Tl5Te3 in I4/mcm, tetragonal by r2SCAN+rVV10 => Bader partial charge averaged over Tl sites 0.39 e, Bader partial charge averaged over Te sites -0.66 e
V12FeGe3 in Pmmm by r²SCAN => Bader partial charge averaged over V sites 0.46 e, Bader partial charge averaged over Fe sites -1.34 e, Bader partial charge averaged over Ge sites -1.41 e
Rh3H8 in Pm-3m, cubic by r²SCAN => Bader partial charge averaged over Rh sites 0.33 e, Bader partial charge averaged over H sites -0.12 e
C10H8N14O10 in P-1, triclinic by r2SCAN+rVV10 => Bader partial charge averaged over C sites 1.13 e, Bader partial charge averaged over H sites 0.39 e, Bader partial charge averaged over O sites -0.66 e, Bader partial charge averaged over N sites -0.56 e
ZrTiC in C2/m, monoclinic by r²SCAN => Bader partial charge averaged over Zr sites 1.18 e, Bader partial charge averaged over Ti sites 1.08 e, Bader partial charge averaged over C sites -2.26 e
Ba3PbBr4F4 in P4mm, tetragonal by r2SCAN+rVV10 => Bader partial charge averaged over Ba sites 1.63 e, Bader partial charge averaged over Pb sites 1.46 e, Bader partial charge averaged over Br sites -0.75 e, Bader partial charge averaged over F sites -0.84 e
La8CoRh2Cu in P2/m, monoclinic by r²SCAN => Bader partial charge averaged over La sites 0.97 e, Bader partial charge averaged over Co sites -1.85 e, Bader partial charge averaged over Rh sites -2.09 e, Bader partial charge averaged over Cu sites -1.73 e
Mg2MnWO6 in P21/c, monoclinic by r2SCAN+U => Bader partial charge averaged over Mg sites 1.77 e, Bader partial charge averaged over Mn sites 1.57 e, Bader partial charge averaged over W sites 3.21 e, Bader partial charge averaged over O sites -1.39 e